Computed values

formula  symmetry  case  functional  substitution energy [eV]
W<sub>3</sub>GeSi<sub>5</sub>  Fmm2, no. 42  In-for-Si substitution (next to 1 Ge, 4 Si and 5 W), 1 in every 15 substituted  DFT-PBEsol  2.30
PdTi<sub>3</sub>  Pm-3n, no. 223  vanadium-for-Ti substitution, 1 in every 24 substituted  DFT-PBEsol  0.20